Computed values

hafnium molybdenum boride HfMoB$_{4}$ (space group Immm); PBEsol; DOS within ~0.2 eV of E$_{F}$ 0.266 states/eV per atom; Hill-averaged shear modulus G$_{H}$ 225.9 GPa; E$_{Hill}$ 537.8 GPa; Drude plasma energy ħω_p averaged over directions 6.361 eV; direction-averaged ρλ 9.284 10⁻¹⁶ Ω m²; ν$_{H}$ 0.190
Ca$_{2}$La$_{4}$CoNi$_{3}$ intermetallic (space group Cm), -1% biaxial strain in the (001) plane; HSE12s; DOS within ~0.2 eV of E$_{F}$ 0.732 states/eV per atom; ΔE vs. the undeformed cell 1.411 meV per atom; mean in-plane stress σ$_{∥}$ (positive = tensile) -0.877 GPa
titanium copper nitride Ti$_{3}$CuN (space group P6$_{3}$/mmc); HSE06; DOS within ~0.2 eV of E$_{F}$ 0.455 states/eV per atom
Sn$_{2}$Ge$_{4}$SiC (space group Fmm2), +1.6% uniaxial strain along [001]; PBEsol; DOS within ~0.2 eV of E$_{F}$ 0.059 states/eV per atom; ΔE vs. the undeformed cell 1.538 meV per atom; tension-positive uniaxial stress 1.422 GPa
Ga$_{3}$AlN$_{3}$As (space group Cm); r²SCAN+D3(BJ)-ATM; DOS within ~0.2 eV of E$_{F}$ 0.032 states/eV per atom
manganese cobalt silicide Mn$_{2}$CoSi (space group F$\bar{4}$3m), on the lattice of Mn2RuSi; HISS; DOS within ~0.2 eV of E$_{F}$ 0.497 states/eV per atom; spin polarization ratio near the Fermi energy -52.94 %; largest on-site spin moment 4.093 μ_B
YCd2 (space group P6/mmm); r2SCAN; DOS within ~0.2 eV of E$_{F}$ 0.660 states/eV per atom; average electron speed at the Fermi level 5.602 10⁵ m/s
Ba$_{2}$RhPd intermetallic (space group R3m), +2.25% uniaxial strain along [1-100]; optB88-vdW; DOS within ~0.2 eV of E$_{F}$ 0.679 states/eV per atom; average electron speed at the Fermi level 2.596 10⁵ m/s
Nb$_{4}$TiMo$_{3}$ intermetallic (space group P4/mmm); HISS; DOS within ~0.2 eV of E$_{F}$ 0.830 states/eV per atom
PtPdAl$_{2}$ intermetallic (space group Fm$\bar{3}$m); PBEsol; DOS within ~0.2 eV of E$_{F}$ 0.323 states/eV per atom; average electron speed at the Fermi level 9.886 10⁵ m/s; Hill-averaged shear modulus G$_{H}$ 50.42 GPa; E$_{Hill}$ 138.8 GPa; stiffness matrix element C11 215.1 GPa; stiffness matrix element C12 173.9 GPa
Cu$_{3}$Pt intermetallic (space group R$\bar{3}$m); optB86b-vdW; DOS within ~0.2 eV of E$_{F}$ 0.413 states/eV per atom; average electron speed at the Fermi level 6.835 10⁵ m/s
tantalum titanium silicide TaTiSi$_{2}$ (space group Amm2), on the lattice of ZrTiSi2; rev-vdW-DF2; DOS within ~0.2 eV of E$_{F}$ 0.682 states/eV per atom; average electron speed at the Fermi level 3.610 10⁵ m/s
PtPdCuSn intermetallic (space group I$\bar{4}$m2); PBEsol; DOS within ~0.2 eV of E$_{F}$ 0.322 states/eV per atom; average electron speed at the Fermi level 8.153 10⁵ m/s; Hill-averaged shear modulus G$_{H}$ 49.81 GPa; E$_{Hill}$ 137.1 GPa; stiffness matrix element C11 228.8 GPa; stiffness matrix element C12 151.7 GPa
Ti$_{4}$GePN$_{2}$ (space group P$\bar{6}$m2), on the lattice of V4GePN2; HISS; DOS within ~0.2 eV of E$_{F}$ 0.362 states/eV per atom
diyttrium carbide (Y$_{2}$C) (space group P6$_{3}$/mmc); r2SCAN; DOS within ~0.2 eV of E$_{F}$ 0.778 states/eV per atom; energy difference ΔE with respect to the R$\bar{3}$m phase 33.42 meV per atom
BaAuGe3 (space group I4mm); r²SCAN+SOC; DOS within ~0.2 eV of E$_{F}$ 0.232 states/eV per atom
gold germanide Au$_{7}$Ge (space group Fm$\bar{3}$m); r2SCAN; DOS within ~0.2 eV of E$_{F}$ 0.263 states/eV per atom
NiAs-type aluminum phosphide (space group P6$_{3}$/mmc), at 8 GPa; PBEsol; DOS within ~0.2 eV of E$_{F}$ 0.169 states/eV per atom; average electron speed at the Fermi level 5.836 10⁵ m/s
lanthanum nickel antimonide LaNiSb$_{2}$ (space group P4/nmm), +0.5% biaxial strain in the (110) plane; PBEsol; DOS within ~0.2 eV of E$_{F}$ 0.674 states/eV per atom; ΔE vs. the undeformed cell 0.493 meV per atom; mean in-plane stress σ$_{∥}$ (positive = tensile) 0.642 GPa
Ta$_{5}$Hg intermetallic (space group P4/mmm); r2SCAN; DOS within ~0.2 eV of E$_{F}$ 0.973 states/eV per atom
zirconium copper arsenide Zr$_{2}$CuAs$_{4}$ (space group P$\bar{4}$m2), +1.5% biaxial strain in the (001) plane; HSE06; DOS within ~0.2 eV of E$_{F}$ 0.169 states/eV per atom; ΔE vs. the undeformed cell 5.124 meV per atom; mean in-plane stress σ$_{∥}$ (positive = tensile) 2.891 GPa
SrIrGe2 (space group R-3m); r2SCAN; DOS within ~0.2 eV of E$_{F}$ 0.560 states/eV per atom; average electron speed at the Fermi level 4.340 10⁵ m/s
VNb$_{2}$ intermetallic (space group I4/mmm); MS2; DOS within ~0.2 eV of E$_{F}$ 1.624 states/eV per atom; average electron speed at the Fermi level 3.823 10⁵ m/s
barium cobalt silicide Ba$_{2}$CoSi (space group R3m); r2SCAN; DOS within ~0.2 eV of E$_{F}$ 1.120 states/eV per atom; average electron speed at the Fermi level 2.205 10⁵ m/s
molybdenum vanadium tantalum carbide MoV$_{2}$TaC$_{4}$ (space group Pmm2); r2SCAN; DOS within ~0.2 eV of E$_{F}$ 0.469 states/eV per atom
Hf$_{2}$V$_{3}$Mn intermetallic (space group R$\bar{3}$m); SCAN; DOS within ~0.2 eV of E$_{F}$ 1.114 states/eV per atom
ordered Sn$_{0.25}$Si$_{0.25}$Ge$_{0.5}$ (space group P3m1), at 3 GPa; v2-sregTM; DOS within ~0.2 eV of E$_{F}$ 0.082 states/eV per atom
Sr$_{4}$La$_{2}$AlInO$_{2}$ (space group I4/mmm), on the lattice of Ca4La2AlInO2; HSE06; DOS within ~0.2 eV of E$_{F}$ 0.157 states/eV per atom
VWRhPt intermetallic (space group Pmmm), +4.5% shear strain between [100] and [001]; LDA; DOS within ~0.2 eV of E$_{F}$ 0.575 states/eV per atom; average electron speed at the Fermi level 5.604 10⁵ m/s
La$_{2}$Pt$_{2}$Hg intermetallic (space group Immm); HSE06; DOS within ~0.2 eV of E$_{F}$ 0.400 states/eV per atom; Hill-averaged shear modulus G$_{H}$ 29.57 GPa; E$_{Hill}$ 79.94 GPa; ν$_{H}$ 0.352; polycrystalline P-wave velocity 3.283 km/s; transverse sound velocity v$_{t}$ of the polycrystalline aggregate 1.570 km/s
WGeSi (space group I4mm); r2SCAN; DOS within ~0.2 eV of E$_{F}$ 0.103 states/eV per atom
BaGa$_{3}$Al intermetallic (space group I4mm); MS2; DOS within ~0.2 eV of E$_{F}$ 0.284 states/eV per atom